{"formula": "Rb2Zn3(P2O7)2", "sg": "P21", "xc": "r2SCAN with spin–orbit coupling", "valence-band spin splitting [meV]": 1, "magnitude of the conduction-band spin splitting [meV]": 0.00}
{"formula": "AuScGeS3", "sg": "Cmcm", "xc": "r2SCAN with spin–orbit coupling", "valence-band spin splitting [meV]": 0.00, "valence-band linear Rashba/Dresselhaus spin-splitting coefficient [eV Å]": 0.00, "magnitude of the conduction-band spin splitting [meV]": 0.00, "k-linear conduction-band spin-splitting coefficient [eV Å]": 0.00}
{"formula": "RuCuAl2", "sg": "P4/mmm", "xc": "r2SCAN", "volume [Å³ per atom]": 13.1}
{"formula": "La2PdPt4Ga3", "sg": "P-4m2", "xc": "r2SCAN", "hyperbolic spectral bandwidth Δ(ħω) [eV]": 0.00, "avg. Im ε_inter for λ from 800 to 2500 nm": 45}
{"formula": "SrNi6Sn6", "sg": "Immm", "xc": "r2SCAN", "number of electrons in occupied 3d states per Ni atom": 9.0, "E_F-referenced center of mass of the occupied Ni 3d partial DOS [eV]": -1.81, "number of electrons in occupied 5s states per Sn atom": 1.5, "E_F-referenced center of mass of the occupied Sn 5s partial DOS [eV]": -7.79, "number of electrons in occupied 5p states per Sn atom": 2.9, "E_F-referenced center of mass of the occupied Sn 5p partial DOS [eV]": -3.69}
{"formula": "Nb2Fe3Si", "sg": "P63/mmc", "xc": "r2SCAN", "volume [Å³ per atom]": 13.4}
{"formula": "ScMgAl", "sg": "P63/mmc", "xc": "r2SCAN", "number of electrons in occupied 3d states per Sc atom": 1.9, "E_F-referenced center of mass of the occupied Sc 3d partial DOS [eV]": -1.19, "number of electrons in occupied 3p states per Al atom": 3.1, "E_F-referenced center of mass of the occupied Al 3p partial DOS [eV]": -1.89}
{"formula": "Sr2Pt4InAs3", "sg": "P-4m2", "xc": "r2SCAN", "ε′(633 nm)": -2.7, "ε_2 at 633 nm": 13}
{"formula": "Ag2CuO2", "sg": "Immm", "xc": "r2SCAN+U", "plasma frequency ω_p [eV]": 1.32, "v_F,rms [×10⁵ m/s]": 2.54, "ρ·λ [×10⁻¹⁶ Ω m²]": 90.7, "minimum plasma frequency [eV]": 0.90, "Drude plasma energy (maximum over directions) [eV]": 1.80, "figure of merit ρλ along the optimal transport axis [×10⁻¹⁶ Ω m²]": 55.1}
{"formula": "Ta3WMo", "sg": "P-1", "xc": "r2SCAN", "remark": "metallic, and in good metals electrons carry most of the heat", "B/G": 3.10, "longitudinal wave speed c_L [km/s]": 4.57, "sound velocity v_T (shear mode) [km/s]": 2.17, "Debye-averaged speed of sound [km/s]": 2.44, "Debye characteristic temperature [K]": 283, "κ_min [W/mK]": 0.75}
{"formula": "Ag3SnSb", "sg": "P21/m", "xc": "r2SCAN", "C_abs/V of a small sphere in water (400–700 nm) [μm²/μm³]": 16, "C_abs/V of a small sphere in water (700–1350 nm) [μm²/μm³]": 3.0}
{"formula": "Rb2K2Au2O", "sg": "Immm", "xc": "r2SCAN", "number of electrons in occupied 2p states per O atom": 5.4, "occupied O 2p band center relative to the valence band maximum [eV]": -0.24}
{"formula": "Ba2Rh2Zn", "sg": "Immm", "xc": "r2SCAN", "ε′(633 nm)": 1.2, "ε_2 at 633 nm": 15}
{"formula": "CoPtTeO6", "sg": "P42nm", "xc": "HSE06", "calculated E_gap [eV]": 1.68}
{"formula": "LaMg8Ag4", "sg": "I4/mmm", "xc": "r2SCAN", "plasma frequency ω_p [eV]": 4.20, "v_F,rms [×10⁵ m/s]": 5.06, "ρ·λ [×10⁻¹⁶ Ω m²]": 15.7, "minimum plasma frequency [eV]": 3.99, "Drude plasma energy (maximum over directions) [eV]": 4.58, "figure of merit ρλ along the optimal transport axis [×10⁻¹⁶ Ω m²]": 14.7}
{"formula": "Cs4K2CuSi2O8", "sg": "P42/mnm", "xc": "r2SCAN+U", "E_above_hull [meV atom⁻¹]": 0.0, "ρ [g/cm^3]": 4.26}